formula & symmetry & case & functional & remark & result \\
\hline
Sc3Ir2Zn & No. 123 & - & r²SCAN & - & electronic density of states near the Fermi level (within about 0.2 eV) 0.308 states/eV per atom; G_Hill 72.52 GPa; polycrystalline Young's modulus (Hill) 183.7 GPa; elastic tensor component C11 231.7 GPa; elastic tensor component C12 83.48 GPa; elastic tensor component C13 92.91 GPa \\
TiMnFe4 & No. 216 & [001], [110] shear strain component = +3.38% & r²SCAN & doubtful & electronic density of states near the Fermi level (within about 0.2 eV) 0.419 states/eV per atom; degree of spin polarisation around EF 37.30 %; max. atomic spin moment ms 3.598 μ_B \\